formula & space group & system & method & result \\
\hline
Li₄Sr₃Ge₂N₆ & C2/m & n-type carriers & r2SCAN + SOC & maximum power factor per unit relaxation time (PF/τ) at 300 K 9.8 ×10¹⁰ W/(m K² s); maximum power factor per unit relaxation time (PF/τ) at 600 K 28 ×10¹⁰ W/(m K² s); maximum power factor per unit relaxation time (PF/τ) at 900 K 44 ×10¹⁰ W/(m K² s) \\
Sr₂ZnN₂ & I4/mmm & n-type carriers & HSE06 + SOC & largest ratio of power factor to scattering time at 300 K with a thermopower of at least 100 μV/K in magnitude 3.0 ×10¹⁰ W/(m K² s) \\